## Ca2Pt2Ge (Fdd2)
r2SCAN+SOC results
computed band-gap energy: 0.0 eV

## La2ScTe2S2 (I4/mmm)
PBEsol results
D(E) averaged from about 0.4 eV below to about 0.4 eV above E_F: 0.652 states/eV per atom

## TiWCoRu5Al4 (Pmm2)
BEEF-vdW results
magnetization M: 0.0 μB/atom

## Mn8Co (I4/mmm)
SevenNet-0 (machine-learned potential) results
remark: not the ground state
cell volume per atom: 11 A^3/atom

## NbV3O8 (Pm), neutral V vacancy (site 1 of 3), 24-atom cell, from the pure elements
r²SCAN results
remark: doubtful: it includes the strain energy of another functional's geometry
formation energy: 4.7 eV

## CsNiC2N2Cl (I4/mmm), Cu_{Ni} (next to 4 C), sublattice concentration 1/4
HSE06 results
remark: doubtful
computed max. energy gap near E_F: 2.362 eV
computed energy gap between occupied and unoccupied states: 2.362 eV
net spin magnetization integrated over the cell: 5 μ_B

## Ag5Cu4 (P31m), (10-10) facet, 4.1 Å thin film
PBEsol results
electron work function: 4.4 eV

## Zr2Si (I4/mcm), In_{Si}, sublattice concentration 1/8
r²SCAN results
a-axis lattice constant: 6.672 angstrom
c-axis lattice parameter: 5.352 angstrom
⟨d_NN⟩ (dopant site, 10-fold coordination): 2.885 angstrom
volumetric strain based on volume per atom: 2.357 %